Computed values

compound & space group & system & functional & remark & theoretical bandgap [eV] \\
\hline
monoclinic copper diselenite (CuSe$_2$O$_5$) & No. 15 & -1.5% biaxial strain in the (010) plane & rev-vdW-DF2 & not the ground state & 0.0 \\